Simulation summary

HSE06 gives Rh2O3(II)-type Ga$_2$O$_3$ (-0.5% isotropic strain within the (010) plane) a distance from Ga to its farthest first-shell neighbor of 2.119 angstrom and a strain component in the direction normal to (010) of 0.360 %.
r²SCAN predicts that the scandium gallium nitride Sc$_2$GaN$_3$ [Immm, No. 71] (-1.2% isotropic strain within the (001) plane) has a distance from Ga to its farthest first-shell neighbor of 2.219 angstrom and a strain component in the direction normal to (001) of 0.622 %.
r²SCAN predicts that the gallium aluminum nitride GaAl$_3$N$_4$ [Amm2, No. 38] (-1% isotropic strain within the (001) plane) has a distance from Ga to its farthest first-shell neighbor of 1.942 angstrom and a strain component in the direction normal to (001) of 1.051 %.
r²SCAN gives the strontium gallium oxide SrGa$_4$O$_7$ [C2/c, No. 15] (uniaxially strained by +0.75% along [010]) a distance from Ga to its farthest first-shell neighbor of 1.888 angstrom and a mean transverse strain ε$_{trans}$ of -0.204 %.